DFT results

According to r2SCAN+rVV10, InHS in C2/m has an a-axis electron effective mass of 0.26 m_0, a b-axis electron effective mass of 0.26 m_0 and an effective electron mass in the c direction of 1.1 m_0.